Computed values

Q: What does r²SCAN give for H_i in low-density a-InGaZnO$_{4}$ (ρ = 5.24 g/cm³) (charge state q = -1, hydroxyl with r(O–In) = 2.22, 2.23, 2.41 Å and r(H···O) = 2.15 Å to the next O) (remark: a learned potential made the glass; this method's wavenumbers just missed their lab check)?
A: The harmonic O-H stretch wavenumber is 3635 cm-1, the O-H bond length is 0.972 Å and the Bader charge of H is 0.58 e.